Simulation summary

When a vacancy of Al next to interstitial H in θ-Al2O3 [C2/m] (charge -2, Cs symmetry, local vibrational mode: the only one, mainly a stretch of O-H) is calculated with r2SCAN meta-GGA, the anharmonic fundamental wavenumber (along this mode alone) is 3508 cm-1, the anharmonic first-overtone wavenumber is 6835 cm-1, the anharmonic fundamental wavenumber (with D in place of H) is 2588 cm-1, the anharmonic H/D wavenumber ratio is 1.355 and the anharmonic change of the wavenumber (from the harmonic one) is -4.7 %.